First-principles data

Within rev-vdW-DF2, the band of the O-H stretch of hydrogen-bonded OH bonded to Si (one mode per cell) at the reacting site before the step O-HfCl3* + H2Se → O-HfCl2(SeH)* + HCl (earlier: HfCl4 binds at O-H and loses Cl as HCl) on hydroxylated (101) face of α-cristobalite SiO2 with 4.9 OH nm⁻² present as single silanols (1.6 nm² cell) (remark: not checked against measurements) is found to have an infrared band strength per cell for out-of-plane polarisation of 120 km/mol.
The band of the symmetric N-H stretch of NH2 bonded to Si (2 modes per cell) at the reacting site after the step N-H* + HfCl4 → N-HfCl3* + HCl on β-Si3N4(10-10) covered with NH2 (4.5 nm⁻²) and NH (4.5 nm⁻²) (1.3 nm² cell) was studied in DFT-PBEsol (remark: not checked against measurements; the product may have lower forms; rough, from few k-points), where its per-cell infrared absorption intensity summed over x and y in the surface plane equals 74 km/mol.
Within r²SCAN+rVV10, the band of the bend of CH bonded to two C (the 9th highest in wavenumber of 9 such; one mode per cell) at the reacting site after the step Si-H* + SiPh(OMe)3 → Si-SiPh(OMe)2* + MeOH on H/Si(100)-(2×1) at 1 ML coverage (one H on each dimerized Si) (1.2 nm² cell) (remark: not checked against measurements; the product may have lower forms) is found to have an infrared band strength per cell for out-of-plane polarisation of 24 km/mol.
The band of the skeletal bend at N bonded to two C and two Ru (mixed with the antisymmetric Ru-N stretch of N bonded to two C and two Ru; the lower in wavenumber of 2 such; one mode per cell) at the reacting site after the step SiMe3(NMe2) → SiMe3* + NMe2* on Ru(0001), with a quarter layer of O in hcp hollows (2×2) (1.0 nm² cell) was studied in r²SCAN+rVV10 (remark: not checked against measurements; the product may have lower forms), where its infrared band strength per cell for out-of-plane polarisation equals 0.1 km/mol.
Within DFT-PBEsol, the band of the symmetric Si-Cl stretch of Cl bonded to Si (the 2nd highest in wavenumber of 3 such; one mode per cell) at the reacting site after the step O-H* + Si2Cl6 → O-Si(SiCl3)Cl2* + HCl (SiCl3 = trichlorosilyl) on amorphous InGaZnO4 with a surface OH density of 6.9 nm⁻² (1.2 nm² cell) (remark: not checked against measurements; one small patch, and a learned potential made the glass; the product may have lower forms) is found to have an infrared band strength per cell for out-of-plane polarisation of 12 km/mol.
The band of the antisymmetric N-H stretch of NH2 bonded to two Hf (one mode per cell) at the reacting site before the step N-H* + SiMe3(NMe2) → N-SiMe3* + HNMe2 on monoclinic HfO2(001) after amination, bearing bridging NH2 at 3.8 nm⁻² and bridging OH at 3.8 nm⁻² (1.1 nm² cell) was studied in r²SCAN+rVV10 (remark: not checked against measurements), where its infrared band strength per cell for out-of-plane polarisation equals 1.3 km/mol.